{"formula": "shorted capacitor of wurtzite Al0.67Sc0.33N (0001) on Pt(111) and under Ti-ended TiN(111)", "case": "8 cation planes thick, ordered alloy with zigzag chains of the rarer cation, fcc Pt and rock-salt TiN strained to fit the film, abrupt single-domain model, polarized away from the top interface, at the interface that the polarization points away from", "xc": "r2SCAN+rVV10", "remark": "not checked against measurements; the top electrode is strained by up to 5.6%", "number of contacts per unit area between film N and electrode Ti atoms [per nm²]": 25.3, "minimum distance between N in the film and Ti in the electrode [Å]": 2.20, "average length of interfacial contacts between N atoms of the film and Ti atoms of the electrode [Å]": 2.30, "number of contacts per unit area between film Al and electrode Ti atoms [per nm²]": 14.5, "minimum distance between Al in the film and Ti in the electrode [Å]": 2.64, "average length of interfacial contacts between Al atoms of the film and Ti atoms of the electrode [Å]": 2.87}
{"formula": "TiN/Al₀.₆₇Sc₀.₃₃N/TiN stack in short circuit ((0001)-oriented wurtzite film, Ti-terminated (111) electrodes)", "case": "8 cation planes thick, ordered alloy with zigzag chains of the rarer cation, rock-salt TiN strained to fit the film, single domain, with 1/3 N added for each outermost cation at its top interface, polarized toward the top interface, at the interface that the polarization points away from", "xc": "r2SCAN+rVV10", "remark": "not checked against measurements; the electrode is strained by up to 5.6%", "number of contacts per unit area between film N and electrode Ti atoms [per nm²]": 25.3, "minimum distance between N in the film and Ti in the electrode [Å]": 2.22, "average length of interfacial contacts between N atoms of the film and Ti atoms of the electrode [Å]": 2.30, "number of contacts per unit area between film Al and electrode Ti atoms [per nm²]": 14.5, "minimum distance between Al in the film and Ti in the electrode [Å]": 2.63, "average length of interfacial contacts between Al atoms of the film and Ti atoms of the electrode [Å]": 2.87}
{"formula": "TiC/Al₀.₆₇Sc₀.₃₃N/TiC stack in short circuit ((0001)-oriented wurtzite film, Ti-terminated (111) electrodes)", "case": "t = 8 cation layers, cation-ordered alloy (minority species in zigzag chains), TiC (B1) strained to lattice-match the film, abrupt monodomain model, P directed toward this interface", "xc": "r2SCAN+rVV10", "remark": "not checked against measurements; the electrode is strained by up to 7.1%", "number of contacts per unit area between film N and electrode Ti atoms [per nm²]": 10.9, "minimum distance between N in the film and Ti in the electrode [Å]": 2.56, "average length of interfacial contacts between N atoms of the film and Ti atoms of the electrode [Å]": 2.59, "number of contacts per unit area between film Al and electrode Ti atoms [per nm²]": 21.7, "minimum distance between Al in the film and Ti in the electrode [Å]": 2.77, "average length of interfacial contacts between Al atoms of the film and Ti atoms of the electrode [Å]": 2.78}